Within PBEsol + Kubo-Greenwood, Sc randomly substituted for Al in scandium trialuminide (Pm-3m) (c = 12.0/100 per lattice site, or 16% relative to Al sites only, static ions, directional average) (remark: not checked against measurements) is found to have an electrical resistivity in the T → 0 limit of 119 uOhm cm and a ρ_res/c (c = defect concentration) of 9.9 μΩ cm per % of sites.
Within PBEsol + Kubo-Greenwood, Si randomly substituted for W in tungsten silicide (I4/mmm) (c = 5.8/100 per lattice site, or 17% relative to W sites only, static ions, directional average) (remark: not checked against measurements; the host has few or slow carriers, so it may be off severalfold) is found to have an electrical resistivity in the T → 0 limit of 272 uOhm cm and a ρ_res/c (c = defect concentration) of 47 μΩ cm per % of sites.
Randomly distributed Ta vacancies in tantalum heminitride (P-3m1) (c = 6.1/100 per lattice site, or 9% relative to Ta sites only, static ions, directional average) was studied in PBEsol + Kubo-Greenwood (remark: not checked against measurements), where its electrical resistivity in the T → 0 limit equals 124 uOhm cm and its ρ_res/c (c = defect concentration) equals 20 μΩ cm per % of sites.
H atoms dispersed at random in the lattice interstices of wolfram (Im-3m) (concentration of 3.0 per 100 host sites, no thermal vibrations, isotropic average) was studied in r2SCAN + Kubo-Greenwood on PBEsol geometries (remark: not checked against measurements; the extrapolation to zero broadening is over 20% unsure), where its electrical resistivity in the T → 0 limit equals 1.8 uOhm cm and its ρ_res/c (c = defect concentration) equals 0.60 μΩ cm per % of sites.
Within r2SCAN + Kubo-Greenwood on PBEsol geometries, anti-site disordering in nickel monosilicide (Pnma) (long-range order parameter S = 0.75, with 1 fully ordered and 0 fully disordered, static lattice, directionally averaged) (remark: not checked against measurements; the lattice partly rebuilt itself on relaxing; a cell changed shape, which a film might not allow; not fully relaxed) is found to have an electrical resistivity in the T → 0 limit of 109 uOhm cm.
Within r2SCAN + Kubo-Greenwood on PBEsol geometries, randomly placed interstitial H atoms in Ir (Fm-3m) (2.9 per 100 lattice sites, atoms at rest, averaged over directions) (remark: not checked against measurements; the extrapolation to zero broadening is over 20% unsure; spin-orbit coupling, which is left out, would probably raise it) is found to have an electrical resistivity in the T → 0 limit of 0.68 uOhm cm and a ρ_res/c (c = defect concentration) of 0.24 μΩ cm per % of sites.
Randomly distributed N vacancies in tantalum(III) nitride (Fm-3m) (c = 5.8/100 per lattice site, or 12% relative to N sites only, static ions, directional average) was studied in LDA + Kubo-Greenwood on PBEsol geometries (remark: not checked against measurements; may be somewhat high, as the method gives the perfect crystal a resistivity too; the perfect host distorts too; part may come from the host's own distortion), where its electrical resistivity in the T → 0 limit equals 89.4 uOhm cm and its ρ_res/c (c = defect concentration) equals 15 μΩ cm per % of sites.
B randomly substituted for Si in titanium disilicide (Fddd) (c = 2.9/100 per lattice site, or 4% relative to Si sites only, static ions, directional average) was studied in PBEsol + Kubo-Greenwood (remark: not checked against measurements; over 15% unsure, as the sampled cells differ; the extrapolation to zero broadening is over 20% unsure; may be somewhat high, as the method gives the perfect crystal a resistivity too), where its electrical resistivity in the T → 0 limit equals 8.5 uOhm cm and its ρ_res/c (c = defect concentration) equals 3.0 μΩ cm per % of sites.
Within PBEsol + Kubo-Greenwood, structurally amorphous Ti3Al (generated by the melt-quench method, ionic motion neglected) (remark: the same calculation in r2SCAN missed its lab check on glasses; a learned potential made the glass) is found to have a residual (temperature-independent) part of the resistivity of 166 uOhm cm.
Randomly placed O atoms on N sites in HfN (Fm-3m) (12.0 per 100 lattice sites, or 24% of the N sites, atoms at rest, averaged over directions) was studied in LDA + Kubo-Greenwood on PBEsol geometries (remark: not checked against measurements), where its electrical resistivity in the T → 0 limit equals 22.8 uOhm cm and its ρ_res/c (c = defect concentration) equals 1.9 μΩ cm per % of sites.
Within r2SCAN + Kubo-Greenwood on PBEsol geometries, Si randomly substituted for Ru in Ru2Si (Pnma) (c = 6.2/100 per lattice site, or 9% relative to Ru sites only, static ions, directional average) (remark: not checked against measurements) is found to have an electrical resistivity in the T → 0 limit of 189 uOhm cm and a ρ_res/c (c = defect concentration) of 30 μΩ cm per % of sites.
Randomly placed Cl atoms on N sites in ZrN (Fm-3m) (2.9 per 100 lattice sites, or 6% of the N sites, atoms at rest, averaged over directions) was studied in PBEsol + Kubo-Greenwood (remark: not checked against measurements), where its electrical resistivity in the T → 0 limit equals 16.7 uOhm cm and its ρ_res/c (c = defect concentration) equals 5.8 μΩ cm per % of sites.
Within LDA + Kubo-Greenwood on PBEsol geometries, randomly placed Ru atoms on Rh sites in RhAl (Pm-3m) (6.1 per 100 lattice sites, or 12% of the Rh sites, atoms at rest, averaged over directions) (remark: not checked against measurements; over 15% unsure, as the sampled cells differ; the extrapolation to zero broadening is over 20% unsure; the cells have too few levels near the Fermi level for a sure extrapolation) is found to have an electrical resistivity in the T → 0 limit of 9.1 uOhm cm and a ρ_res/c (c = defect concentration) of 1.5 μΩ cm per % of sites.
Rh randomly substituted for Si in rhodium monosilicide (Pnma) (c = 6.0/100 per lattice site, or 12% relative to Si sites only, static ions, directional average) was studied in LDA + Kubo-Greenwood on PBEsol geometries (remark: not checked against measurements; the host has few or slow carriers, so it may be off severalfold; many defects may have changed form on relaxing; a cell changed shape, which a film might not allow), where its electrical resistivity in the T → 0 limit equals 241 uOhm cm and its ρ_res/c (c = defect concentration) equals 40 μΩ cm per % of sites.
Within LDA + Kubo-Greenwood on PBEsol geometries, Al randomly substituted for Y in Al2Y (Fd-3m) (c = 5.9/100 per lattice site, or 18% relative to Y sites only, static ions, directional average) (remark: not checked against measurements) is found to have an electrical resistivity in the T → 0 limit of 93.2 uOhm cm and a ρ_res/c (c = defect concentration) of 16 μΩ cm per % of sites.
Randomly distributed Al vacancies in tantalum trialuminide (I4/mmm) (D0₂₂ structure, 6.2 defects per 100 lattice sites, i.e. 8% of the Al sublattice, static lattice, directionally averaged) was studied in LDA + Kubo-Greenwood on PBEsol geometries (remark: not checked against measurements; unreliable and perhaps mostly an artifact, as the method gives even the perfect crystal a sizable resistivity; the host has few or slow carriers, so it may be off severalfold; spin-orbit coupling, which is left out, would probably raise it), where its electrical resistivity in the T → 0 limit equals 135 uOhm cm and its ρ_res/c (c = defect concentration) equals 22 μΩ cm per % of sites.
Within r2SCAN + Kubo-Greenwood on PBEsol geometries, N atoms dispersed at random in the lattice interstices of IrAl (Pm-3m) (6.1 per 100 host sites, initial site from a DFT search, static lattice, directionally averaged) (remark: not checked against measurements; spin-orbit coupling, which is left out, would probably raise it; the interstitials may not be on their most stable site; another site could change it twofold or more; many interstitials left their starting site; a cell changed shape, which a film might not allow; not fully relaxed) is found to have an electrical resistivity in the T → 0 limit of 104 uOhm cm and a ρ_res/c (c = defect concentration) of 17 μΩ cm per % of sites.
P randomly substituted for Ti in titanium (P6_3/mmc) (concentration of 3.1 per 100 host sites, no thermal vibrations, isotropic average) was studied in r2SCAN + Kubo-Greenwood on PBEsol geometries (remark: not checked against measurements), where its electrical resistivity in the T → 0 limit equals 76.8 uOhm cm and its ρ_res/c (c = defect concentration) equals 25 μΩ cm per % of sites.
Cl randomly substituted for C in tungsten monocarbide (P-6m2) (c = 2.9/100 per lattice site, or 6% relative to C sites only, static ions, directional average) was studied in PBEsol + Kubo-Greenwood (remark: not checked against measurements; over 15% unsure, as the sampled cells differ; the extrapolation to zero broadening is over 20% unsure; the cells have too few levels near the Fermi level for a sure extrapolation), where its electrical resistivity in the T → 0 limit equals 60.3 uOhm cm and its ρ_res/c (c = defect concentration) equals 21 μΩ cm per % of sites.
P randomly substituted for Co in cobalt metal (P6_3/mmc) (6.2 for every 100 sites of the host lattice, starting from ferromagnetic order, stationary atoms, mean over transport directions, conductivities of both spins summed) was studied in r2SCAN + Kubo-Greenwood on PBEsol geometries (remark: not checked against measurements; spin mixing could raise it; functionals differ widely on it; this functional tends to overestimate metals' moments), where its electrical resistivity in the T → 0 limit equals 61.4 uOhm cm and its ρ_res/c (c = defect concentration) equals 9.8 μΩ cm per % of sites.
C randomly substituted for N in ditungsten nitride (I4_1/amd) (c = 3.1/100 per lattice site, or 9% relative to N sites only, static ions, directional average) was studied in r2SCAN + Kubo-Greenwood on PBEsol geometries (remark: not checked against measurements; the extrapolation to zero broadening is over 20% unsure; may be somewhat high, as the method gives the perfect crystal a resistivity too), where its electrical resistivity in the T → 0 limit equals 10.3 uOhm cm and its ρ_res/c (c = defect concentration) equals 3.3 μΩ cm per % of sites.
Randomly placed H atoms on N sites in Mo2N (I41/amd) (3.1 per 100 lattice sites, or 9% of the N sites, atoms at rest, averaged over directions) was studied in r2SCAN + Kubo-Greenwood on PBEsol geometries (remark: not checked against measurements; the perfect host distorts too; even the perfect host changes shape in PBEsol, so it may not keep this structure), where its electrical resistivity in the T → 0 limit equals 47.4 uOhm cm and its ρ_res/c (c = defect concentration) equals 15 μΩ cm per % of sites.
Within PBEsol + Kubo-Greenwood, structurally amorphous Mo80Al20 (generated by the melt-quench method, ionic motion neglected) (remark: the same calculation in r2SCAN missed its lab check on glasses; one sample is partly crystalline; not fully relaxed; a learned potential made the glass) is found to have a residual (temperature-independent) part of the resistivity of 123 uOhm cm.
structurally amorphous Ru65C35 (generated by the melt-quench method, ionic motion neglected) was studied in r2SCAN + Kubo-Greenwood on PBEsol geometries (remark: this method missed its lab check on glasses; some light atoms bonded to each other; not fully relaxed; a learned potential made the glass), where its residual (temperature-independent) part of the resistivity equals 134 uOhm cm.